Calculated properties

crystal; symmetry; system; method; remark; isotropic part of the ¹³⁹La hyperfine tensor [MHz]; ¹³⁹La dipolar hyperfine term A_dip (A∥ = A_iso + 2A_dip) [MHz]
hexagonal La2O3; P-3m1; Al on La's site next to N on O's site, charge +2, spin 1/2, on the O site with 4 La at a mean 2.39 Å, about C1 symmetry, nucleus: La with 6 O at 2.31 to 2.70 Å and 1 N at 2.65 Å, 2.65 Å from the atom with the most spin; r2SCAN on HSE06 geometries; the isotropic part lacks core polarization; -5.05; 3.81